DFT results

monoclinic ZrO2 in P21/c, Os on Zr's site, charge +2, spin 1, about C1 symmetry, nucleus: Os with 7 O at 1.88 to 2.10 Å, part of the defect and with the most spin | r2SCAN on HSE06 geometries (remark: transition-metal guests' couplings missed their lab check; the orbital term is left out, and may be large; the isotropic part lacks core polarization; in a test radical the isotropic part was over 25% off the all-electron value) | dipolar hyperfine coupling constant T of ¹⁸⁹Os (A∥ = A_iso + 2T) 20.4 MHz